Calculated properties

Os (osmium) (P6₃/mmc), Sb substituting for Os at the I2 intrinsic stacking fault on (0001) / DFT (r2SCAN) (remark: this method missed its lab check; the reference site may not be converged) / change in fault energy per 1% of sites, estimated for a dilute random solid solution: -54.2 mJ/m²